Simulation summary

Q: What does r²SCAN give for AgCu8 in No. 139?
A: The density of states at the Fermi level is 0.29 per eV per atom.